According to PBEsol, the (11-20) surface of LiAgCl2 (R3m) (film 6.0 angstroms in thickness) has an ionisation energy of 6.4 eV.
At the r2SCAN level, Tl3AsSeS2 (Cm) (remark: doubtful) shows an average ε∞ of 8.792 and a zero-frequency electronic refractive index (directional average) of 2.965.
According to PET-OMat-S (machine-learned potential), Ti2IrCo2Al (Amm2) (remark: without LO-TO splitting) has a highest phonon wavenumber at q = 0 (without LO–TO splitting) of 371 cm⁻¹.
At the PBE level, the (0 0 1) surface of Pd2SiGe (P21) (film 16.1 angstroms in thickness) shows a specific surface energy of 0.7 J/m2.
At the PBE level, Al2Ga3P5 (I-4m2) shows a mean atomic volume of 21 Å³ per atom.
According to MACE-MPA-0 (machine-learned potential), the (1 1 0) surface of CoGe (Pm-3m) (film 8.2 angstroms in thickness) has a specific surface energy of 0.5 J/m2.
According to PBE, the (1 0 0) surface of TiTaGe2Si2 (C2) (film 8.6 angstroms in thickness) has a specific surface energy of 1.6 J/m2.
At the PBEsol+D3 level, InGaAlAs3 (Imm2) shows a directionally averaged hole effective mass (harmonic mean) of 0.090 m₀.
At the PET-OMat-S (machine-learned potential) level, neutral interstitial H (H_i) in Na3Cl2I (P-3m1) (biaxial ε∥ = +2.4%, (0001) plane in the ordered lattice's basis, cell size 24 atoms, μi at pure-element values) shows a formation energy E_f of 2.2 eV.
According to PBE, the (001) surface of RhGe (Pnma) (12.9 Å film) (remark: doubtful: it includes the strain energy of another functional's geometry) has a specific surface energy of 1.6 J/m2.
At the PBEsol level, neutral antisite Si on the Pb sublattice (SiPb) (site 1 of 2) in Pb6SiO8 (P63mc) (30-atom cell, chemical potentials of the pure elements) shows a formation energy E_f of -0.9 eV.
At the r2SCAN level, substitutional In on the Sn site (InSn) (site 1 of 5) in SnGe (Imm2) (In doping level: 10%) (remark: doubtful) shows a near-Fermi-level density of states (DOS, window half-width ≈ 0.4 eV) of 0.144 states/eV per atom.